compound, system, method, remark, quadrupole coupling C_Q of ¹⁷O [MHz]
"InGaZnO4 (amorphous, low density, 5.53 g/cm³)", "O atom (bonded to 2 In and 1 Ga at 1.84 to 2.15 Å), pristine, quenched model 6", HSE06 on r2SCAN geometries, such values missed their lab check; a learned potential made the glass, 5.25